tetragonal TiFe2In (space group P4/mmm) was studied in DFT-PBEsol, where its DOS near EF (about ±0.2 eV) equals 0.932 states/eV per atom, its ⟨vF⟩ equals 1.681 10⁵ m/s, its spin polarisation near the Fermi level equals -76.28 %, its maximum site-projected spin moment equals 0.770 μ_B, its magnetocrystalline anisotropy energy (positive for an easy axis) equals -0.024 meV/atom and its MAE density (easy axis if positive) equals -0.279 MJ/m³.

Ag2CuAlSe4 (space group I-4) (+1.2% uniaxial strain along [001]) was studied in DFT-r2SCAN, where its DOS near EF (about ±0.2 eV) equals 0.762 states/eV per atom, its strain energy equals 0.178 meV/atom and its uniaxial stress (+ tensile, − compressive) equals 0.265 GPa.

tetragonal V5Mn4Cu (space group P4/mmm) (under an applied pressure of 3 GPa) was studied in v2-sregTM, where its DOS near EF (about ±0.2 eV) equals 0.537 states/eV per atom.

monoclinic Ni6CuAu (space group P2/m) was studied in DFT (LDA), where its DOS near EF (about ±0.2 eV) equals 1.584 states/eV per atom, its spin polarisation near the Fermi level equals -71.96 % and its maximum site-projected spin moment equals 0.533 μ_B.